First-principles data

[PET-OMat-S (machine-learned potential)] Ca2CuO2Cl2 [I4/mmm], (100) surface, 7.7 Å film: γ_surf = 0.64 J/m^2
[r²SCAN] CsCaCl3 [Cmmm], Lu substituting for Ca, under -1.5% of biaxial strain in the (110) plane (on the ordered crystal's own axes), 1 in 6 (remark: doubtful): total magnetization of the cell = 0.920 Bohr magnetons
[PBEsol] cubic RuGe [Pm-3m], (110)-oriented surface, 17.0 Å slab: work function φ = 4.87 eV
[PET-OMat-S (machine-learned potential)] tetragonal ZrMoTe₈ [P422]: Voigt–Reuss–Hill shear modulus = 19.04 GPa, aggregate Young's modulus Y (VRH) = 46.02 GPa, c11 = 69.63 GPa, c12 = 10.15 GPa, c13 = 4.67 GPa, c33 = 60.08 GPa
[LDA] orthorhombic silicon(IV) selenide [Ibam], Seᵢ⁰ defect, cell size N_atoms = 48: calculated widest band gap in the vicinity of the Fermi level = 1.366 eV, calculated E_LUMO − E_HOMO = 1.366 eV; vs lab value: undoped SiSe2 (phase not stated): band gap 2.4 eV
[PBEsol] tetragonal MnCuCdAl [P4mm] (remark: without LO-TO splitting): ω_max(Γ) = 311 1/cm
[WC] triclinic Ga₄PAsSb₂ [P1]: density of electronic states g(E) within roughly 0.4 eV on either side of the Fermi level = 0.045 states/eV per atom
[LAK] rhombohedral PbHgS₂ [R3m], (11-20)-oriented surface, 6.1 Å slab (remark: doubtful: it includes the strain energy of another functional's geometry): γ_surf = 0.27 J/m^2